Calculated properties

Calculations on Pd₆InCd₂MgSi₂ (No. 160) with HSE03 (remark: doubtful: the cell and its end members may not have kept one structure) yield an excess enthalpy over a mechanical mixture of R3m MgCdPd₃Si and R3m CdInPd₃Si of 0.534 meV atom⁻¹.